Calculated properties

Q: What does r2SCAN+U give for Fe8Ti3O18 (P3)?
A: The largest atomic moment is 3.93 μB, the magnetisation is 0.00 T and the lead of parallel spins over the best other order is -191 meV per magnetic atom.

Q: What does r2SCAN+U give for W₂NiO₆ (Pnnm, no. 58)?
A: The largest atomic moment is 1.68 μB, the magnetisation is 0.00 T and the lead of parallel spins over the best other order is -34 meV per magnetic atom.

Task: estimate the DFT (r2SCAN) result for Au₃Mn₂Si (P4/nmm, no. 129) (remark: the magnetic order is undecided).
Answer: largest atomic moment 4.17 μB, magnetisation 0.00 T, size of the spin polarisation at Fermi level 0.00 % and lead of parallel spins over the best other order -4 meV per magnetic atom

Q: What does DFT (r2SCAN) give for MnRhB (P-62m)?
A: The largest atomic moment is 3.59 μB, the magnetisation is 1.41 T, the size of the spin polarisation at Fermi level is 53 % and the lead of parallel spins over the best other order is 39.6 meV per magnetic atom.

Task: estimate the r2SCAN+U result for Ni3TiO5 (P3) (remark: the magnetic order is undecided).
Answer: largest atomic moment 1.67 μB and lead of parallel spins over the best other order -75 meV per magnetic atom

Task: estimate the DFT (r2SCAN) result for O3-type CrNaS₂ (remark: the magnetic order is undecided).
Answer: largest atomic moment 2.82 μB, magnetisation 0.49 T and lead of parallel spins over the best other order 0.0 meV per magnetic atom
Measurements on it find an ordered moment of 2.48 μB (for Cr, powder neutron diffraction).

Task: estimate the r2SCAN+U result for ZrNi₃O₅ (P1̄, no. 2).
Answer: largest atomic moment 1.68 μB, magnetisation 0.00 T and lead of parallel spins over the best other order -90 meV per magnetic atom

Q: What does DFT (r2SCAN) give for Mn4N3 (P4/mmm)?
A: The largest atomic moment is 3.40 μB, the magnetisation is 0.01 T, the size of the spin polarisation at Fermi level is 1 % and the lead of parallel spins over the best other order is -226 meV per magnetic atom.

Q: What does DFT (r2SCAN) give for Al₂LiO₄ (Fd3̄m, no. 227)?
A: The largest atomic moment is 0.23 μB, the magnetisation is 0.18 T, the size of the spin polarisation at Fermi level is 100 % and the lead of parallel spins over the best other order is 12 meV per magnetic atom.

Q: What does r2SCAN+U give for Li4Ni3Pd3Nb2O16 (C2/m)?
A: The largest atomic moment is 1.66 μB, the magnetisation is 0.00 T and the lead of parallel spins over the best other order is -3 meV per magnetic atom.

Task: estimate the DFT (r2SCAN) result for CuNi₂C₂ (R3̄m, no. 166) (remark: the magnetic order is undecided).
Answer: largest atomic moment 0.83 μB, magnetisation 0.00 T, size of the spin polarisation at Fermi level 0.00 % and lead of parallel spins over the best other order -1 meV per magnetic atom

Q: What does DFT (r2SCAN) give for ReSc₂ (C2/m, no. 12) (remark: the magnetic order is undecided)?
A: The largest atomic moment is 0.29 μB, the magnetisation is 0.03 T, the size of the spin polarisation at Fermi level is 2 % and the lead of parallel spins over the best other order is 0.0 meV per magnetic atom.